| Crystal | System | Theory | Phosphorus height increase Δh at 7.69 fs [Å] | Phosphorus height increase Δh at 16.18 fs [Å] | Phosphorus height increase Δh at 24.52 fs [Å] | Phosphorus height increase Δh at 36.72 fs [Å] | Phosphorus height increase Δh at 51.26 fs [Å] | Phosphorus height increase Δh at 70.74 fs [Å] |
|---|---|---|---|---|---|---|---|---|
| bare GaP(110) surface | recoil ejection of P from the surface, 1.25 nm² slab at 0 K, P launched at 8.15 eV along the outward normal from 0.01 Å below the top atom, 3 bonds to substrate Ga, single run | r2SCAN molecular dynamics | 0.54 | 1.07 | 1.51 | 2.02 | 2.52 | 3.06 |